| crystal | space group | method | remark | result |
|---|---|---|---|---|
| ZrGa2 | Cmmm | r2SCAN+rVV10 | - | particle elongation (Gibbs–Wulff construction) 1.04; equilibrium crystal shape (ECS) flatness 1.17; weighted surface energy γ̄ (Wulff shape) 1.662 J/m2; formation energy ΔEf for a 5 nm crystallite -0.402 eV per atom; sphericity Ψ of the equilibrium particle shape 0.93 |
| Heusler Ni2ZrIn | Fm-3m | r2SCAN+rVV10 | - | particle elongation (Gibbs–Wulff construction) 1; equilibrium crystal shape (ECS) flatness 1; weighted surface energy γ̄ (Wulff shape) 1.93 J/m2; formation energy ΔEf for a 5 nm crystallite -0.213 eV per atom; sphericity Ψ of the equilibrium particle shape 0.93 |
| Zr4O | R-3 | DFT-r2SCAN | - | particle elongation (Gibbs–Wulff construction) 1.03; equilibrium crystal shape (ECS) flatness 1; surface area fraction of the dominant form on the equilibrium crystal shape 32 %; weighted surface energy γ̄ (Wulff shape) 1.851 J/m2; formation energy ΔEf for a 5 nm crystallite -0.941 eV per atom; sphericity Ψ of the equilibrium particle shape 0.95 |
| BiPd2Te2 | P63/mmc | r2SCAN+rVV10 | - | particle elongation (Gibbs–Wulff construction) 1; equilibrium crystal shape (ECS) flatness 2.19; surface area fraction of the dominant form on the equilibrium crystal shape 43 %; weighted surface energy γ̄ (Wulff shape) 0.577 J/m2; formation energy ΔEf for a 5 nm crystallite -0.215 eV per atom; sphericity Ψ of the equilibrium particle shape 0.84 |
| Ba3Nb2S7 | I4/mmm | DFT-r2SCAN | - | particle elongation (Gibbs–Wulff construction) 1; equilibrium crystal shape (ECS) flatness 1.232; surface area fraction of the dominant form on the equilibrium crystal shape 46 %; weighted surface energy γ̄ (Wulff shape) 0.45 J/m2; formation energy ΔEf for a 5 nm crystallite -1.746 eV per atom; sphericity Ψ of the equilibrium particle shape 0.87 |
| WC-type MoP | - | DFT-r2SCAN | - | particle elongation (Gibbs–Wulff construction) 1; equilibrium crystal shape (ECS) flatness 1.02; weighted surface energy γ̄ (Wulff shape) 2.20 J/m2; formation energy ΔEf for a 5 nm crystallite -0.460 eV per atom; sphericity Ψ of the equilibrium particle shape 0.95; A({0001})/A_total from the Wulff construction 3 % |
| Li4ZnSi | P6/mmm | DFT-r2SCAN | - | particle elongation (Gibbs–Wulff construction) 1; equilibrium crystal shape (ECS) flatness 1.229; surface area fraction of the dominant form on the equilibrium crystal shape 48 %; weighted surface energy γ̄ (Wulff shape) 0.70 J/m2; formation energy ΔEf for a 5 nm crystallite -0.146 eV per atom; sphericity Ψ of the equilibrium particle shape 0.94 |
| BaGe2O5 | Cmce | r2SCAN+rVV10 | - | particle elongation (Gibbs–Wulff construction) 1.143; equilibrium crystal shape (ECS) flatness 1.84; surface area fraction of the dominant form on the equilibrium crystal shape 46 %; weighted surface energy γ̄ (Wulff shape) 0.88 J/m2; formation energy ΔEf for a 5 nm crystallite -2.222 eV per atom; sphericity Ψ of the equilibrium particle shape 0.84 |
| Ba3Y4O9 | R32 | DFT-r2SCAN | - | particle elongation (Gibbs–Wulff construction) 1.052; equilibrium crystal shape (ECS) flatness 1; surface area fraction of the dominant form on the equilibrium crystal shape 49 %; weighted surface energy γ̄ (Wulff shape) 0.95 J/m2; formation energy ΔEf for a 5 nm crystallite -3.326 eV per atom; sphericity Ψ of the equilibrium particle shape 0.92 |
| NaCl-type LaBi | - | r2SCAN+rVV10 | - | particle elongation (Gibbs–Wulff construction) 1; equilibrium crystal shape (ECS) flatness 1; surface area fraction of the dominant form on the equilibrium crystal shape 100 %; weighted surface energy γ̄ (Wulff shape) 0.645 J/m2; formation energy ΔEf for a 5 nm crystallite -1.087 eV per atom; sphericity Ψ of the equilibrium particle shape 0.81 |
| CuNbO3 | C2/m | DFT-r2SCAN | - | particle elongation (Gibbs–Wulff construction) 1.21; equilibrium crystal shape (ECS) flatness 1.05; surface area fraction of the dominant form on the equilibrium crystal shape 43 %; formation energy ΔEf for a 5 nm crystallite -2.080 eV per atom; sphericity Ψ of the equilibrium particle shape 0.882 |
| ordered Hg0.5Zn0.5PbSb2 | I-4 | r2SCAN+rVV10 | with most of the surface rearranged | particle elongation (Gibbs–Wulff construction) 1.06; equilibrium crystal shape (ECS) flatness 1; surface area fraction of the dominant form on the equilibrium crystal shape 43 %; weighted surface energy γ̄ (Wulff shape) 0.44 J/m2; formation energy ΔEf for a 5 nm crystallite 0.191 eV per atom; sphericity Ψ of the equilibrium particle shape 0.96 |